Simulation summary

Within G0W0 from r2SCAN+U with spin-orbit coupling, ScV$_{2}$O$_{6}$ (scandium vanadium oxide) (Cm) (start: r²SCAN+U) is found to have a G0W0(r2SCAN+U) quasiparticle gap including SOC of 1.38 eV and a conduction-band-edge exchange splitting ΔE$_{ex}$ (G₀W₀/r²SCAN+U, with SOC) of 0.06 eV.